Formula & Method & Remark & Result \\
\hline
a-In0.82Si0.18O1.59 & r2SCAN with HSE06's shift & a learned potential made the glass & optical constant n at 633 nm 2.001 \\
amorphous Ta70Al30 oxide & r2SCAN+rVV10 & a learned potential made the glass & dens. 6.549 g/cm3; E-modulus 96.622 GPa; average cation CN 5.188; average bond distance 1.911 angstrom; formation energy -3.065 eV per atom \\